Calculations on a surface Hf atom (bonded to 3 O and 4 F, and to S of the adsorbate; 2.1 Å below the adsorbate-free surface's top heavy atom) beside intact adsorbed MeSH on surface-fluorinated (-111)-oriented monoclinic HfO2 (fluorine areal density 18.3 nm⁻²) (surface coverage 0.76 nm⁻²) with r2SCAN on r2SCAN+rVV10 geometries (remark: the surface is metastable, as it has a lower form; a bond of the surface opens) yield a ground-state Bader charge of Hf of 2.68 e and a net Bader charge of the core-ionized hafnium atom, core-hole charge included of 2.79 e.